HSEsol gives ordered BaSe₀.₅Te₀.₅ (010) in Pmmn (thickness t = 10.2 Å) a CBM depth below vacuum of 2.3 eV.

r2SCAN meta-GGA predicts that the (100) surface of MgZnO2 in Pna21 (5.7 Å film) has a CBM depth below vacuum of 3.1 eV.

r2SCAN meta-GGA predicts that In₂AsBi (110) in I4̄2d (thickness t = 9.2 Å) has a CBM depth below vacuum of 3.9 eV.

HSE06 hybrid DFT gives MnO₂ (001) in Fd3̄m (thickness t = 6.0 Å) (remark: not the ground state) a CBM depth below vacuum of 4.8 eV. In the lab, MnO2 (β, P42/mnm) shows an electron affinity of 5.29 eV (pyrolytic, high vacuum after heat treatment).

r2SCAN meta-GGA gives the (110) surface of Ge2Si3 in C2/c (9.3 Å film, hydrogen-capped) a CBM depth below vacuum of 3.3 eV.

TASK gives ordered AgAlS₀.₅Se₁.₅ (100) in C2 (thickness t = 5.4 Å) a CBM depth below vacuum of 4.1 eV.

optB88-vdW gives the (010) surface of CsSnFBr2 in P21/m (10.9 Å film) a CBM depth below vacuum of 2.6 eV.

DFT-LDA gives HgC₄N₂H₄Br₂ (100) in C2/m (thickness t = 17.9 Å) a CBM depth below vacuum of 4.2 eV.

r²SCAN+D4 predicts that KNaZnO₂ (001) in C2/c (thickness t = 8.9 Å) has a CBM depth below vacuum of 1.6 eV.

r2SCAN meta-GGA predicts that InGaAlP₃ (110) in Cmc2₁ (thickness t = 7.7 Å) has a CBM depth below vacuum of 3.6 eV.

rVV10 predicts that a sheet of Bi4Sb2S2Te7 in P1 (1 layer) (remark: doubtful) has a CBM depth below vacuum of 4.8 eV.

HISS predicts that a neutral Se vacancy defect (site 1 of 3) in a sheet of InGa₅Te₃Se₃ (36 atoms per supercell) (remark: doubtful) has a CBM depth below vacuum of 3.4 eV.

BEEF-vdW gives Ba₂AuO₂I (112̄0) in R3̄m (thickness t = 8.7 Å) a CBM depth below vacuum of 2.3 eV.

r2SCAN meta-GGA gives the (100) surface of CsKS in P4/nmm (15.1 Å film) a CBM depth below vacuum of 0.8 eV.

TASK gives a sheet of Sb2SeTe2 in P21/m (1 layer) a CBM depth below vacuum of 3.9 eV.

r²SCAN+D4 gives a sheet of As in P-3m1 (2 layers) a CBM depth below vacuum of 4.1 eV.

HSE06 hybrid DFT predicts that zircon-type YbVO₄ (100) (thickness t = 3.5 Å) (remark: doubtful: this k-mesh is coarse for a metal) has a CBM depth below vacuum of 3.9 eV.

DFT (PBEsol) predicts that KSr₂RuO₅ (100) in Immm (thickness t = 7.7 Å) (remark: not the ground state) has a CBM depth below vacuum of 2.7 eV.

vdW-DF-C09 gives Ca₂MoN₃ (100) in P1̄ (thickness t = 9.8 Å) a CBM depth below vacuum of 1.7 eV.

r²SCAN+D3(BJ)-ATM predicts that Ag₂GeS₃ (010) in Cc (thickness t = 18.1 Å) has a CBM depth below vacuum of 4.7 eV.

HSE06 hybrid DFT predicts that Gd₂Te₃ (001) in Pnma (thickness t = 11.6 Å) has a CBM depth below vacuum of 4.1 eV.

EV93 gives AgGaO₂ (010) in Pna2₁ (thickness t = 10.6 Å) a CBM depth below vacuum of 4.5 eV.

r2SCAN meta-GGA gives BaTaRhO₆ (112̄0) in P312 (thickness t = 10.5 Å) a CBM depth below vacuum of 5.6 eV.

DFT (PBEsol) predicts that BeZnS₂ (010) in Pmc2₁ (thickness t = 18.8 Å) has a CBM depth below vacuum of 3.0 eV.